First-principles data

hybrid DFT (HSE06) predicts that a Ge$_{C}$-O$_{C}$ pair in diamond (C) (charge +1, spin 1/2, about Cs symmetry, nucleus: C with 4 C at 1.53 to 1.54 Å, 3.7 Å from the atom with the most spin, mean of 2 alike) has an isotropic ¹³C hyperfine coupling constant of 11.4 MHz, a b(¹³C) (where A∥ = a + 2b) of 1.53 MHz, a N↑ − N↓ in the atom's Voronoi cell of 0.011 electrons, a s-orbital spin population in the atom's PAW sphere of 0.002 electrons and an atomic p spin population ρ$_{p}$ (PAW sphere) of 0.006 electrons.